First-principles data

When the gas-phase dissociative ionization e⁻ + BHEt2 → BHEt⁺ + C2H5 + 2 e⁻ is calculated with r2SCAN-D4//ωB97X-D3(BJ) (remark: not checked against measurements), the 0 K thermochemical threshold energy is 10.93 eV.
When wurtzite ZnO with Mg on 66.7% of the cation sites (stress-free, one quasi-random Mg32Zn16O48 cell, single domain) is calculated with r2SCAN (remark: the same calculation in r2SCAN+rVV10 missed its lab check), the d33 is 19.3 pm/V, the d31 is -8.2 pm/V, the d15 is -8.2 pm/V and the d33,f (clamped film, along c) is 9.50 pm/V.
We ran r2SCAN + Boltzmann transport with a constant relaxation time on SrIrIn₂ (space group No. 63) (DFT-r2SCAN optimised structure, a_0 < c_0 < b_0) (remark: this method missed its lab check on Hall coefficients for a constant mean free path; the mean Hall coefficient's sign depends on the scattering that is assumed; so anisotropic that a polycrystal's value can lie far from the mean) and found that its weak-field ordinary Hall coefficient at 295 K with the magnetic field along the a axis is -1.77 ×10⁻¹⁰ m³/C, its ordinary R_H (B ∥ b, B → 0, 295 K) is 1.88 ×10⁻¹⁰ m³/C, its ordinary weak-field Hall coefficient at 295 K with the field along the c axis (negative for electron-like carriers) is 1.59 ×10⁻¹⁰ m³/C and its ordinary Hall coefficient R_0 in the weak-field limit at 295 K, averaged over directions (negative for electron-like carriers) is 0.565 ×10⁻¹⁰ m³/C.
When c-C(CHCH₂)CHCHCHCH/Rh(111) is calculated with RPBE//rev-vdW-DF2 (remark: the same calculation in rev-vdW-DF2 missed its lab check), the E_form using CH₄ gas and H₂ gas as references is 7.80 eV.
When an isolated Ru atom adsorbed at the B-type ledge of Ir(111) (triangular microfacet geometry) is calculated with transition-state theory on RPBE with r2SCAN+rVV10's prefactor (remark: the same calculation in r2SCAN+rVV10 missed its lab check on barriers; functionals disagree on its spin; the prefactor is assumed, and may be tenfold off), the single-path rate of adatom descent at the step via atomic exchange at 25 °C is 28000 s⁻¹, the single-path rate of adatom descent at the step via atomic exchange at 100 °C is 1.1e+06 s⁻¹, the single-path rate of adatom descent at the step via atomic exchange at 250 °C is 6.9e+07 s⁻¹ and the single-path rate of adatom descent at the step via atomic exchange at 400 °C is 7e+08 s⁻¹.
When polar orthorhombic Hf₀.₅Zr₀.₅O₂ (space group 29) with cation-site Gd at 12.5% and compensating O vacancies on 3.12% of the O sublattice ((111) epitaxial film, 0% biaxial strain, alloy modeled by one Hf₁₄Zr₁₄Gd₄O₆₂ SQS) is calculated with LDA (remark: not checked against measurements), the direction-averaged clamped-strain static permittivity is 24.7, the static relative permittivity ε_r along the film normal at constant strain is 25.2, the average ion-clamped dielectric constant ε_∞ is 5.17, the long-axis (a) static dielectric constant, strain-clamped is 21.1, the clamped static relative permittivity along b is 25.2 and the static dielectric tensor component ε_33 at fixed strain, with 3 along the polar axis c is 27.9.
When S replacing Si at the (110) twin boundary in NiSi with the MnP structure (replacing the least crowded silicon atom, one solute atom for every 0.68 nm²) is calculated with r2SCAN (remark: not checked against measurements), the E_seg relative to a substitutional site in bulk NiSi (negative if bound) is -0.30 eV.
When the gas-phase dissociation InH2(NMe2) → InH(NMe2) + H is calculated with ωB97M-V//ωB97X-D3(BJ) (remark: not checked against measurements), the bond dissociation energy (BDE) at 0 K is 3.10 eV.
When the gas-phase dissociative ionization e⁻ + tBuOH → tBu + OH⁺ + 2 e⁻ (parent molecule: tert-butanol) is calculated with ωB97M-V//ωB97X-D3(BJ), the 0 K thermochemical threshold energy is 17.01 eV.
When a surface Al atom (bonded to 3 O, and to As of the adsorbate; 0.2 Å above the adsorbate-free surface's top heavy atom) beside intact adsorbed AsH3 on bare α-Al₂O₃ (0001) substrate (adsorbed at an areal density of 0.73/nm²) is calculated with r2SCAN ΔSCF on r2SCAN+rVV10 geometries (remark: its lab check passed, but had no case like this), the Al 2p3/2 CLS relative to the substrate component is -0.19 eV, the Al 2p3/2 CLS in the initial-state approximation, relative to the substrate peak is -0.41 eV and the final-state (screening) contribution to the Al 2p3/2 binding energy shift from the substrate line is 0.22 eV.
When the gas-phase dissociative ionization e⁻ + SiH(NEt2) → SiH⁺ + NEt2 + 2 e⁻ is calculated with r2SCAN-D4//ωB97X-D3(BJ) (remark: not checked against measurements), the 0 K thermochemical threshold energy is 12.01 eV.
When a Ce dopant on a Ga site (CeGa) in ZnInGaO₄ (space group No. 160) (μ_i = μ_i(pure element) for every species) is calculated with HSE06 (remark: a hybrid suits this metal reservoir poorly; not checked against measurements), the defect formation energy at mid-gap is -3.96 eV, the q minimizing the formation energy E_f(q) at E_F = E_g/2 above the VBM is 1 e, the ΔE_f(q = +1) with the Fermi energy at the VBM is -5.48 eV and the ΔE_f(q = 0) with the Fermi energy at the VBM is -2.71 eV.
We ran PBEsol on rescaled r2SCAN geometries on a self-supporting film (orientation (001), thickness 1.18 nm) of NbAs (space group No. 109) (8 atomic planes, different top and bottom terminations (top: Nb), ordered array of 8.3 O adatoms per nm² on the upper surface) and found that its density of states at the Fermi energy per conductor atom is 0.323 states/(eV atom).
When initially bare NiAl(110), after adsorbing 26.0 O per nm² (0.92 nm² cell) is calculated with RPBE//r2SCAN+rVV10 (remark: a rebuilt layer, which a real surface needn't reach; r2SCAN+rVV10 missed its lab check on level shifts), the work function is 7.66 eV and the ΔΦ relative to the unmodified surface is 3.04 eV.
When bis(ethylcyclopentadienyl)ruthenium adsorbed on a full inhibitor layer of (diethylamino)trimethylsilane (bound by SiMe3(NEt2) + H* → SiC3H9* + C4H11N; 2.8 per nm²), less one molecule per cell, on OH-terminated amorphous SiO₂ (4.1 OH nm⁻²) (lateral cell area 1.45 nm², under 10 Pa of gas) is calculated with transition-state theory on r2SCAN+rVV10 (remark: not checked against measurements; one patch of a glass that a learned potential made; the slab has a lower form; with estimated vibrations), the common logarithm of the fraction of sites occupied by the intact molecule at equilibrium at 250 °C, disregarding reactions is -7.3.
When an O atom (neighbours Ga at 1.85 Å (which has 4 O), Ga at 1.86 Å (5 O), In at 2.23 Å (6 O)) in amorphous oxide with a metal composition of In:Ga:Zn = 1:2:1 (defect-free quenched configuration #1, spectral broadening 1 eV, measured ZnO peak used as the energy calibration standard) is calculated with r2SCAN with half a core hole (remark: such values missed their lab check; a learned potential made the glass), the O K-edge XANES onset energy at σ = 0.25 Mb is 532.21 eV, the centroid energy of the O K-edge absorption spectrum between 528 and 548 eV is 538.91 eV, the photon energy of the 1st of 2 absorption maxima at the oxygen K edge is 533.7 eV and the absorption peak position E_peak at the O K edge (peak 2 of 2) is 538.4 eV.